Crystal	Case	Theory	TS bond length of the new H-N bond [Å]	TS bond length of the new Sn-O bond [Å]	TS bond length of the scissile O-H bond [Å]	TS bond length of the scissile Sn-N bond [Å]	Lower limit for the imaginary reaction-coordinate frequency of the activated complex [cm-1]
SiO2(101) (α-cristobalite, 4.9 single silanols/nm²)	reaction B-O-H* + Sn(NMe2)4 → B-O-Sn(NMe2)3* + HNMe2 (next cycle's ligand exchange; following O-H* + BCl3 → O-BCl2* + HCl and then O-BCl2* + H2O → O-BCl(OH)* + HCl and then O-BCl(OH)* + H2O → O-B(OH)2* + HCl; the grafted B is bonded to one O of the surface), 1.63 nm² cell	r2SCAN+rVV10	1.36	2.32	1.18	2.15	941